Calculated properties

formula  symmetry  theory  net magnetization [μB per atom]
Sb6O13  Cm  r2SCAN+rVV10  0.00